Simulation summary

[r2SCAN] Bi2OSe2, neutral Vac_Bi center (4-fold site) in a sheet, 20-atom supercell (remark: doubtful): electron work function = 5.58 eV
[PBEsol] NiRu2Si6 [Immm, no. 71], (100) facet, 7.7 Å thin film: electron work function = 4.93 eV
[PBE] monoclinic CoGe [C2/m, no. 12], (100) facet, 5.8 Å thin film: electron work function = 4.43 eV
[LDA] Ti2Te2P, 2D sheet: electron work function = 5.21 eV
[LDA] CuAl [R-3m, no. 166], (10-10) facet, 6.4 Å thin film: electron work function = 4.49 eV
[RPBE] MoSi2-type ZnTi2 [I4/mmm, no. 139], (110) facet, 10.6 Å thin film: electron work function = 3.31 eV
[PBEsol] ZrCo2Si2 [I4/mmm, no. 139], (100) facet, 9.3 Å thin film: electron work function = 4.60 eV
[PBEsol] TiMoSi4 [P2/c], (001) surface, 5.9 Å film: electron work function = 4.80 eV